DFT results

With transition-state theory on rev-vdW-DF2//r2SCAN+rVV10, we obtain for the reaction O-H* + Ru(EtCp)2 → O-Ru(EtCp)* + EtCpH (Ru(EtCp)2 = bis(ethylcyclopentadienyl)ruthenium) at a full inhibitor layer of bis(dimethylamino)dimethylsilane (bound by SiMe2(NMe2)2 + H* → SiC4H12N* + C2H7N; 0.7 per nm²) on methylated amorphous SiO2 (a model of SiOCH), with 2.8 Si-CH3 and 1.4 OH per nm² (1.45 nm² cell, gas at 10 Pa) (remark: not checked against measurements; one patch of a glass that a learned potential made; the slab may have a lower form; with estimated vibrations) an E$_{a}$,des of the gaseous product at 250 °C (Arrhenius) of 1.32 eV and a log10 k in s⁻¹ for the product desorption step at 250 °C of 6.5.